Computed values

Q: What does r2SCAN give for Ba3P14 (P21/c)?
A: The strongest infrared line is 96 cm-1, the strongest infrared line's intensity is 221 km/mol, the total infrared intensity is 1633 km/mol and the highest polar longitudinal frequency is 465 cm-1.

Q: What does r2SCAN give for TlZnPO₄ (P2₁, #4)?
A: The strongest infrared line is 1025 cm-1, the strongest infrared line's intensity is 808 km/mol, the total infrared intensity is 4374 km/mol and the highest polar longitudinal frequency is 1117 cm-1.

Task: estimate the r²SCAN+U and HSE06 result for Sr₂YFe₃O₈ (P4/mmm, #123).
Answer: strongest infrared line 309 cm-1, strongest infrared line's intensity 4148 km/mol, total infrared intensity 12409 km/mol and highest polar longitudinal frequency 733 cm-1

Task: estimate the r²SCAN+rVV10 and r²SCAN result for Ca4AsNTe (Cmcm).
Answer: strongest infrared line 419 cm-1, strongest infrared line's intensity 1278 km/mol, total infrared intensity 5355 km/mol and highest polar longitudinal frequency 486 cm-1

Task: estimate the PBEsol+U result for Ca₂Nb₃O₈ (C2/m, #12).
Answer: strongest infrared line 425 cm-1, strongest infrared line's intensity 2239 km/mol, total infrared intensity 11373 km/mol and highest polar longitudinal frequency 763 cm-1

Q: What does r²SCAN+rVV10 and r²SCAN give for Sr2CaAsN (P4/mmm)?
A: The strongest infrared line is 313 cm-1, the strongest infrared line's intensity is 2619 km/mol, the total infrared intensity is 5162 km/mol and the highest polar longitudinal frequency is 424 cm-1.

Q: What does r²SCAN+U and HSE06 give for Ca₂CrO₃(PO₄) (Cm, #8)?
A: The strongest infrared line is 768 cm-1, the strongest infrared line's intensity is 1372 km/mol, the total infrared intensity is 9616 km/mol and the highest polar longitudinal frequency is 1130 cm-1.

Task: estimate the r2SCAN result for KNaPrNbO₅ (P4/nmm, #129).
Answer: strongest infrared line 364 cm-1, strongest infrared line's intensity 1797 km/mol, total infrared intensity 5983 km/mol and highest polar longitudinal frequency 853 cm-1

Q: What does r²SCAN+U+rVV10 and HSE06 give for Rb₃Mn₂Cl₇ (I4/mmm, #139)?
A: The strongest infrared line is 255 cm-1, the strongest infrared line's intensity is 586 km/mol, the total infrared intensity is 1838 km/mol and the highest polar longitudinal frequency is 294 cm-1.

Task: estimate the r²SCAN+rVV10 and r²SCAN result for SrAu2SiSe4 (I222).
Answer: strongest infrared line 380 cm-1, strongest infrared line's intensity 483 km/mol, total infrared intensity 1344 km/mol and highest polar longitudinal frequency 420 cm-1

Q: What does r²SCAN+U and HSE06 give for CaCrP₂O₇ (P1̄, #2)?
A: The strongest infrared line is 1080 cm-1, the strongest infrared line's intensity is 1303 km/mol, the total infrared intensity is 7625 km/mol and the highest polar longitudinal frequency is 1229 cm-1.

Task: estimate the r²SCAN+rVV10 and r²SCAN result for Sc₂GeTe₄ (C2/m, #12).
Answer: strongest infrared line 176 cm-1, strongest infrared line's intensity 1163 km/mol, total infrared intensity 4359 km/mol and highest polar longitudinal frequency 259 cm-1

Task: estimate the r2SCAN result for BaB₂O₄ (Pbcn, #60).
Answer: strongest infrared line 1388 cm-1, strongest infrared line's intensity 2763 km/mol, total infrared intensity 6125 km/mol and highest polar longitudinal frequency 1560 cm-1

Q: What does r²SCAN+rVV10 and r²SCAN give for CsNdHgSe₃ (Cmcm, #63)?
A: The strongest infrared line is 114 cm-1, the strongest infrared line's intensity is 427 km/mol, the total infrared intensity is 1061 km/mol and the highest polar longitudinal frequency is 196 cm-1.

Task: estimate the r²SCAN and HSE06 result for NiCN₂ (P6₃/mmc, #194).
Answer: strongest infrared line 2029 cm-1, strongest infrared line's intensity 5498 km/mol, total infrared intensity 6468 km/mol and highest polar longitudinal frequency 2218 cm-1

Task: estimate the r2SCAN result for alpha-Mg₂P₂O₇.
Answer: strongest infrared line 1082 cm-1, strongest infrared line's intensity 1322 km/mol, total infrared intensity 7685 km/mol and highest polar longitudinal frequency 1256 cm-1